First-principles data

rhombohedral ZrB (R3̄m) / DFT-r2SCAN / phonon energy at which the cumulative resistivity at 77 K reaches 50% of its total 23 meV
orthorhombic BiBa₂SbS₅ (Cmc2₁), negative charge carriers (e⁻) / r2SCAN + spin-orbit coupling (remark: The undoped crystal's own electrons and holes change the coefficient by 10 μV/K or more up to 10¹⁹ per cm³ at 300 K, up to 10²⁰ at 600 K and up to 10²⁰ at 900 K, and the second set's often at heavier doping and lower temperature too. Those values, of which some even have their sign reversed, hang on the gap, and on giving electrons and holes the same relaxation time. r2SCAN can close a real gap. HSE06 gives these bands a gap of 0.22 eV) / 300 K Seebeck coefficient when doped to 1e+18 carriers per cubic centimeter 21 uV/K / 300 K Seebeck coefficient when doped to 1e+19 carriers per cubic centimeter -15 uV/K / 300 K Seebeck coefficient when doped to 1e+20 carriers per cubic centimeter -77 uV/K / 300 K Seebeck coefficient when doped to 1e+21 carriers per cubic centimeter -37 uV/K
ZnInAlO4 (Cmcm), electrons / r2SCAN + spin-orbit coupling / 300 K Seebeck coefficient when doped to 1e+18 carriers per cubic centimeter -332 uV/K / 300 K Seebeck coefficient when doped to 1e+19 carriers per cubic centimeter -151 uV/K / 300 K Seebeck coefficient when doped to 1e+20 carriers per cubic centimeter -41 uV/K
Sm3CuSiS7 (P63), at 600 K / DFT-r2SCAN / 100 × F_cubic/F_harmonic at classical thermal displacements 24 / % of heat-carrying phonon scattering from 4ph processes 9 / percentage of κ_lat carried by phonon coherences 17
rhombohedral NbKO₃ / DFT-r2SCAN / mean longitudinal optical phonon energy 88 meV
rhombohedral Ga₂BaSb₂O₇ (R32) / DFT-r2SCAN / nearest-neighbour bond length d(Ga–O) 1.79 Å / nearest-neighbour bond length d(Sb–O) 1.96 Å / nearest-neighbour bond length d(Ba–O) 2.76 Å
hexagonal IrRuLaBa₃O₉ (P6₃mc), evaluated at temperature T = 300 K / DFT-r2SCAN / median MFP of heat-carrying phonons 2.8 nm / κ-weighted median phonon speed 1.8 km/s / τ_median of heat-conducting phonons 1.6 ps
monoclinic BaSCNCl (P2₁/m), negative charge carriers (e⁻) / r2SCAN + spin-orbit coupling / 600 K Seebeck coefficient when doped to 1e+18 carriers per cubic centimeter -711 uV/K / 600 K Seebeck coefficient when doped to 1e+19 carriers per cubic centimeter -512 uV/K / 600 K Seebeck coefficient when doped to 1e+20 carriers per cubic centimeter -317 uV/K / 600 K Seebeck coefficient when doped to 1e+21 carriers per cubic centimeter -137 uV/K